Calculations on tetragonal NbNi<sub>6</sub>Ga (space group P4/mmm, No. 123) with WC yield a theoretical E<sub>gap</sub> of 0.00 eV.
With LDA, we obtain for monoclinic CsGaSe<sub>2</sub> (space group C2/c, No. 15) (under 0.5 GPa pressure) a theoretical E<sub>gap</sub> of 2.30 eV.
Calculations on MnFe2Co3 (space group P4/mmm) (+1.2% biaxial strain in the (110) plane) with HSE06 yield a theoretical E<sub>gap</sub> of 0.00 eV.
With LDA, we obtain for hexagonal LiZrNO (space group P-6m2, No. 187) a theoretical E<sub>gap</sub> of 1.51 eV.
Calculations on rhombohedral NaGaO<sub>2</sub> (sodium gallate) (space group R-3m, No. 166) (cell parameters taken from CuGaO<sub>2</sub>) with HSE06 yield a theoretical E<sub>gap</sub> of 3.28 eV.
Calculations on hexagonal Ca<sub>3</sub>Si<sub>5</sub> (space group P-62m, No. 189) with LDA yield a theoretical E<sub>gap</sub> of 0.00 eV.
Calculations on orthorhombic B<sub>2</sub>PAs (space group Pmc2<sub>1</sub>, No. 26) ((001)-plane biaxial strain: +2.4%, cell clamped out of plane) with rSCAN yield a theoretical E<sub>gap</sub> of 0.92 eV.
Calculations on Li5Pt (space group P4/mmm) with WC yield a theoretical E<sub>gap</sub> of 0.00 eV.